Calculated properties

Q: What does PW91 give for ordered SnS1.75Se0.25 (No. 160) (+1.2% biaxial strain in the (0001) plane)?
A: The computed band-gap energy is 0.9 eV.

Q: What does HSE06@PBE give for a 2D sheet of GeSb2Se2Te2 (+0.75% uniaxial strain along a shortest lattice vector)?
A: The computed band-gap energy is 0.8 eV.

Task: estimate the r2SCAN meta-GGA result for LuAgAs4O12 (No. 2).
Answer: computed band-gap energy 0.9 eV

Task: estimate the DFT (PBEsol) result for Be2YN2Cl (P-6m2).
Answer: computed band-gap energy 1.0 eV

Q: What does PBEsol+SOC give for BaFe2P2 (No. 139) (at 10 GPa)?
A: The computed band-gap energy is 0.0 eV.

Q: What does PBE+D3(BJ) give for PbZnSiS4 (No. 160) (-0.5% biaxial strain in the (0001) plane)?
A: The computed band-gap energy is 0.0 eV.

Task: estimate the r2SCAN meta-GGA result for La2CuTiS6 (No. 225).
Answer: computed band-gap energy 0.0 eV

Task: estimate the DFT (PBEsol) result for a sheet of BiSbSe3.
Answer: computed band-gap energy 0.6 eV

Q: What does HSE06@PBE give for Al3GaH12 (R-3m)?
A: The computed band-gap energy is 3.1 eV.

Task: estimate the HSE06@PBE result for Ga3AlP3As (No. 8) (+3% uniaxial strain along [010]).
Answer: computed band-gap energy 1.8 eV

Task: estimate the rSCAN result for Lu2ZrN2S2 (P-6m2).
Answer: computed band-gap energy 1.2 eV

Q: What does HSE03 give for CaMnAsBi (No. 139) (remark: doubtful: the step to a band edge, which was taken from another method's bands, may not hold here)?
A: The computed band-gap energy is 0.2 eV.

Task: estimate the r²SCAN+rVV10 result for GeSSe (No. 156).
Answer: computed band-gap energy 0.2 eV

Task: estimate the DFT (PBEsol) result for WGeSi2O8 (No. 12) (+1% uniaxial strain along [010]).
Answer: computed band-gap energy 0.0 eV

Task: estimate the HSE06@PBE result for Na2Be2O3 (No. 14).
Answer: computed band-gap energy 6.2 eV

Q: What does HSE06@PBE give for NaLiSbNbS6 (R3) (+1.5% uniaxial strain along [0001])?
A: The computed band-gap energy is 1.4 eV.